- PbTiTeO₆ (P312): PBEsol B0 101 GPa
- ordered Sc₂HfAl₀.₅In₀.₅C (I4/mmm): HSE06 B0 123 GPa
- ordered Sr₀.₅Ca₀.₅TiN₂ (P4mm): vdW-DF2 B0 121 GPa
- Cu₄Sb (I4/m): HSE12 B0 103 GPa
- ordered Hf₀.₅Zr₁.₅Pt (P4mm): PET-OMat-S (machine-learned potential) B0 140 GPa
- NaIn₂I₂Cl (C2/c): PBEsol B0 19 GPa
- LaMgAuAg (R3m): MACE-MPA-0 (machine-learned potential) B0 60 GPa
- CoPtFe (Imm2): PBEsol B0 229 GPa
- Fe2Bi2O7 (C2/m): PBEsol B0 43 GPa
- ordered Hg₀.₆Zn₀.₄S (Imm2): PET-MAD-S 1.6 (machine-learned potential) B0 62 GPa
- AlInSiS (Cc): PBEsol B0 60 GPa
- NbZr₂TiN₄ (Pmm2): PBEsol B0 286 GPa
- Li₂HfP₂ (P3̄m1): HSE06 B0 72 GPa
- AgNaSn2I6 (R3): PBEsol B0 21 GPa
- Rh₃Mg₂In (P4/mmm): PBEsol B0 141 GPa
- LaYCuZn (F-43m): PET-OMat-S (machine-learned potential) B0 56 GPa
- Ba₂NbSnO₆ (Fm3̄m): BEEF-vdW B0 121 GPa
- CsNaCdSnS₄ (I4̄): PET-OMAD-S (machine-learned potential) B0 27 GPa
- CaOs2As2 (I4/mmm): PET-OMat-S (machine-learned potential) B0 81 GPa
- ordered Na₀.₅Li₁.₅Te (P4̄m2): PBEsol+D3 B0 26 GPa
- half-Heusler LaPdBi: PBEsol B0 81 GPa
- AuCuIn₄ (I422): PBEsol B0 78 GPa
- Ba₂Ir (P6₃mc): PBEsol B0 12 GPa
- Ta6AlGe (Pm-3): MACE-MPA-0 (machine-learned potential) B0 183 GPa
- YNiSiN (P4/nmm): PET-OMAD-S (machine-learned potential) B0 156 GPa
- Nb3CN2 (I4/mmm): PBEsol B0 322 GPa
- Mg2PdAl (P63/mmc): EAM (force field) B0 61 GPa
- Nb4AlGeC2 (P-6m2): PET-OMat-S (machine-learned potential) B0 180 GPa
- Pt₄AgCu₅ (Pmmm): EAM (force field) B0 156 GPa
- ordered ScSBr₀.₅I₀.₅ (Pmm2): rVV10 B0 28 GPa
- YPd2As2 (P-3m1): HSE06 B0 107 GPa
- ordered Cd₀.₂Hg₀.₄Zn₀.₄O (R3m): SevenNet-0 (machine-learned potential) B0 100 GPa